{"formula": "monoclinic ordered Cd0.6Hg0.4Se0.4Te0.6", "sg": "Cm", "xc": "Stillinger-Weber (force field)", "G_VRH [GPa]": 19.81, "Hill-averaged Young's modulus [GPa]": 51.99, "VRH Poisson's ratio": 0.312, "polycrystalline longitudinal sound velocity [km s⁻¹]": 3.275, "transverse wave speed cT in a polycrystalline solid [km s⁻¹]": 1.712, "Debye temperature ΘD from the average sound velocity [K]": 180.7}
{"formula": "gamma-InSe", "sg": "R3m", "experimental value": "hole mass = 0.17 m_e (γ, along c, photoluminescence)", "xc": "r2SCAN+D3(BJ)", "hole eff. mass (directional harmonic avg.) [m_0]": 0.223}
{"formula": "orthorhombic Al1 Ca5 Zn2", "sg": "Fmmm", "xc": "r²SCAN", "cell parameter a [Å]": 11.11, "cell length b [Å]": 11.12, "unit-cell parameter c [Å]": 15.45}
{"formula": "orthorhombic In3 Sr5", "sg": "Fmmm", "case": "Ba dopant on a Sr site (BaSr) (8-fold site), 1 in 20", "xc": "HSE", "density of states within about 0.4 eV of the Fermi energy [states/eV per atom]": 0.807}
{"formula": "monoclinic Cu2 Ru3 Ta1 Ti4", "sg": "Cm", "case": "neutral Cu-site vacancy (VCu) (14-fold site), 30-atom cell", "xc": "HSE", "density of states within about 0.4 eV of the Fermi energy [states/eV per atom]": 0.457}
{"formula": "TaW2MoP4", "sg": "P-6m2", "case": "S substituting for P (next to 3 Ta and 3 W), 1 in 16", "xc": "HISS", "density of states within about 0.4 eV of the Fermi energy [states/eV per atom]": 0.308}
{"formula": "Ti3MoCo2Si3", "sg": "Amm2", "case": "(010) surface, 16.1 Å film", "xc": "HSE", "work function φ [eV]": 4.09}
{"formula": "monoclinic Al5 Ga1 Te6", "sg": "Cm", "xc": "r2SCAN+D3(BJ)", "bulk modulus K [GPa]": 25}
{"formula": "tetragonal Ru1 V1 W1", "sg": "P4/nmm", "case": "(100)-oriented surface, 7.6 Å film", "xc": "r²SCAN", "density of states within about 0.2 eV of the Fermi energy [states/eV per atom]": 0.904}
{"formula": "tetragonal Nb1 Ru3", "sg": "I4/mmm", "case": "(100)-oriented surface, 5.8 Å film", "xc": "HSE03", "work function φ [eV]": 4.53}
{"formula": "Sc2SiSe", "sg": "R-3m", "xc": "r2SCAN+SOC", "density of states within about 0.2 eV of the Fermi energy [states/eV per atom]": 0.186, "average vF [10⁵ m/s]": 5.514}
{"formula": "Fe5Co7", "sg": "P3m1", "xc": "PBEsol+DMFT", "remark": "doubtful: the result may owe much to the strain of another method's geometry", "maximum long-time d-shell magnetic moment in the paramagnetic phase [μ_B]": 1.224}
{"formula": "monoclinic ordered In0.2Ga0.6Al0.2Sb", "sg": "Cm", "case": "(010)-oriented surface, 4.4 Å film", "xc": "HISS+SOC", "calculated VBM–CBM gap [eV]": 1.78}
{"formula": "monoclinic Li1 P1", "sg": "P2_1/c", "case": "(010)-oriented surface, 12.3 Å film", "xc": "HLE17", "remark": "doubtful: so small a gap may close between the k-points", "calculated VBM–CBM gap [eV]": 0.02}
{"formula": "orthorhombic Al2 Mo1", "sg": "Cmcm", "case": "(001)-oriented surface, 11.0 Å film", "xc": "GGA-PBEsol", "work function φ [eV]": 4.39}
{"formula": "monoclinic Co1 Mn1 Si2", "sg": "C2/m", "xc": "r²SCAN", "calculated VBM–CBM gap [eV]": 0.00}
{"formula": "monoclinic Fe1 Ir3 Ru1", "sg": "C2/m", "case": "(100)-oriented surface, 9.7 Å film", "xc": "DFT-LDA", "density of states within about 0.2 eV of the Fermi energy [states/eV per atom]": 1.190, "spin polarization near the Fermi level [%]": -0.38, "maximum site-projected spin moment [μ_B]": 2.466}
{"formula": "monoclinic Hg1 Mg5 O6", "sg": "C2/m", "xc": "r2SCAN+D3(BJ)", "remark": "doubtful", "hole eff. mass (directional harmonic avg.) [m_0]": 2.375}
{"formula": "KAgCdS2", "sg": "P2/c", "case": "neutral Cd vacancy, 30-atom cell, from the pure elements", "xc": "GGA-PBEsol", "E_f [eV]": 2.40}
{"formula": "Fe1 Sc1 Zr2", "case": "thin film exposing the (001) face, about 8 Å thick (on the ordered crystal's own axes), with Co for the outermost Fe", "xc": "HSE", "magnetic moment per atom [Bohr magnetons per atom]": 0.31}
{"formula": "Ag2 In1 Y1", "case": "thin film exposing the (110) face, about 10 Å thick, with Cd for the outermost Ag", "xc": "r²SCAN", "density of states within about 0.2 eV of the Fermi energy [states/eV per atom]": 0.377}
{"formula": "tetragonal Bi2 La2 P1 Sc2", "sg": "I4/mmm", "case": "(100)-oriented surface, 7.3 Å film", "xc": "GGA-PBEsol", "density of states within about 0.2 eV of the Fermi energy [states/eV per atom]": 1.209}
{"formula": "orthorhombic Mg4 Sn1 Te5", "sg": "Imm2", "xc": "GGA-PBEsol", "E_f [eV atom⁻¹]": -0.63}
{"formula": "W3MoSe7Te", "sg": "Pm", "case": "S substituting for Se (site 5 of 7), 1 in 28", "xc": "PET-OMat-S+D3(BJ) (machine-learned potential)", "substitution energy E_sub [eV]": -0.56}
{"formula": "NiCuAl4", "sg": "P-3m1", "xc": "HSE", "remark": "doubtful: it includes the strain energy of another functional's geometry", "E_f [eV atom⁻¹]": -0.23}
{"formula": "Sc5Sn3", "sg": "P63/mcm", "case": "Ge substituting for Sn, 8.33% Ge", "xc": "BEEF-vdW", "density of states within about 0.4 eV of the Fermi energy [states/eV per atom]": 0.781}
{"formula": "hexagonal Ba3 N1 Sn1", "sg": "P6_3/mmc", "xc": "PET-OMAD-S (machine-learned potential)", "remark": "without LO-TO splitting", "highest optical phonon frequency at Γ [1/cm]": 414}
{"formula": "monoclinic ordered CuSn0.75Si0.25P2", "sg": "C2", "xc": "TASK", "calculated VBM–CBM gap [eV]": 0.00}
{"formula": "Ti3Mo2Zn", "case": "(101) film, about 9 Å thick ({310} on the underlying cubic axes), with Zr for the outermost Ti", "xc": "vdW-DF-cx", "work function φ [eV]": 2.84}
{"formula": "monoclinic Pt1 S2 Se2 Sn1", "sg": "Cm", "case": "two-dimensional crystal, 1 layer", "xc": "r2SCAN+D3(BJ)", "cleavage energy [J/m2]": 0.34}
{"formula": "monoclinic ordered In0.375Ga0.625Se0.75S0.25", "sg": "Pm", "case": "Si dopant on a Ga site (SiGa) (site 4 of 5), 1 in 10", "xc": "DFT-LDA", "remark": "doubtful", "total spin moment ms of the cell [μ_B]": 0.111, "maximum site-projected spin moment [μ_B]": 0.041}
{"formula": "tetragonal Mg1 Mn1 Pt2", "sg": "P4/mmm", "case": "Fe dopant on a Mn site (FeMn), 1 in 8", "xc": "GGA-PBEsol", "remark": "not the ground state", "substitution energy E_sub [eV]": 0.50}